{"formula": "Ti2WMoS8", "sg": "Imm2", "xc": "rev-vdW-DF2", "formation energy [eV per atom]": -1.15}
{"formula": "Cd4Mg3S2Se5", "sg": "R3m", "xc": "PET-OMat-S (machine-learned potential)", "formation energy [eV per atom]": -0.82}
{"formula": "Pb3Sn2Se5", "sg": "I4/mmm", "xc": "TM", "remark": "doubtful: it includes the strain energy of another functional's geometry", "formation energy [eV per atom]": -0.51}
{"formula": "H8TiAs2F6", "sg": "P-3m1", "xc": "SG4", "remark": "doubtful: it includes the strain energy of another functional's geometry", "formation energy [eV per atom]": -1.22}
{"formula": "Ti-Mo-Al compound Ti5Mo4Al", "sg": "P4/mmm", "xc": "PET-OMAD-S (machine-learned potential)", "formation energy [eV per atom]": -0.16}
{"formula": "AlAsPY", "sg": "Cm", "xc": "MS2", "remark": "doubtful: it includes the strain energy of another functional's geometry", "formation energy [eV per atom]": -0.90}
{"formula": "ordered Mg0.5Cd0.5Se", "sg": "P4/mmm", "xc": "HSE06", "remark": "doubtful: it includes the strain energy of another functional's geometry", "formation energy [eV per atom]": -0.98}
{"formula": "Y6AsS4", "sg": "Cmcm", "xc": "HSE06", "remark": "doubtful: it includes the strain energy of another functional's geometry", "formation energy [eV per atom]": -1.92}
{"formula": "Hf3V4N7", "sg": "C2/m", "xc": "vdW-DF2", "remark": "doubtful: it includes the strain energy of another functional's geometry", "formation energy [eV per atom]": -1.25}
{"formula": "TiPt4Cu", "sg": "F-43m", "xc": "HSE06", "remark": "doubtful: it includes the strain energy of another functional's geometry", "formation energy [eV per atom]": -0.32}
{"formula": "Hf9Co11", "sg": "I4/m", "xc": "HSE06", "remark": "doubtful: it includes the strain energy of another functional's geometry", "formation energy [eV per atom]": -0.03}
{"formula": "Ir-Ni compound IrNi6", "sg": "R-3m", "xc": "SevenNet-l3i5 (machine-learned potential)", "formation energy [eV per atom]": 0.06}
{"formula": "ordered In0.5Al0.5P", "sg": "P-4m2", "xc": "r²SCAN+D3(BJ)", "formation energy [eV per atom]": -0.53}
{"formula": "Pt5Se9Te", "sg": "Cm", "xc": "LDA", "remark": "doubtful: it includes the strain energy of another functional's geometry", "formation energy [eV per atom]": -0.35}
{"formula": "Ta-Nb-Ru-Ni compound TaNbRu2Ni4", "sg": "Pmm2", "xc": "r2SCAN", "formation energy [eV per atom]": -0.29}
{"formula": "Ge5S2SeTe2", "sg": "I4mm", "xc": "PBEsol", "formation energy [eV per atom]": -0.14}